Calculated properties

ScCsTe2 in P63/mmc
functional: the study of doping limits (r²SCAN+rVV10, against HSE06's band edges)
p-type doping limit above the valence-band top: -0.69 eV
n-type doping limit below the conduction-band bottom: -0.51 eV

KCN in Pmmn
functional: the study of doping limits (r²SCAN, against HSE06's band edges)
p-type doping limit above the valence-band top: 4.57 eV
n-type doping limit below the conduction-band bottom: 0.51 eV

NbCu3Sr2O6 in P63/mcm
functional: the study of doping limits (r²SCAN, against HSE06's band edges)
p-type doping limit above the valence-band top: 0.14 eV
n-type doping limit below the conduction-band bottom: 1.18 eV

willemite-type zinc germanate
functional: the study of doping limits (r²SCAN, against HSE06's band edges)
p-type doping limit above the valence-band top: 1.39 eV
n-type doping limit below the conduction-band bottom: -0.79 eV